## bare W(100), one impact of a neutral 8 eV He atom, incident along the normal, on a line that passes 1.45 Å from W at the top and 1.35 Å from W 1.5 Å below the top, slab at 0 K
r2SCAN molecular dynamics results
remark: not checked against measurements; one trajectory, not a mean
kinetic energy of the reflected He: 4.26 eV
share of its energy that the reflected He keeps: 53.2 %
exit angle of the reflected He (from the normal): 18 degrees
scattering angle of the reflected He (from its incident direction): 162 degrees